DFT results

Formula  Functional  Remark  Energy at the top of the permeation barrier, measured from the gas-phase level [eV]  Permeation barrier height E(TS) − E(physisorbed) [eV]
one N2 molecule on free-standing single-layer 1H-MoS2 with two S atoms removed, one from each face, from the closest possible pair of sites  rev-vdW-DF2 on r2SCAN+rVV10 geometries  r2SCAN+rVV10 missed its lab check on the few such cases measured; the gas bonds to the opening on its way, and may stay there; the molecule can also react with the sheet; partly strain, at r2SCAN+rVV10's lattice constant  0.72  0.85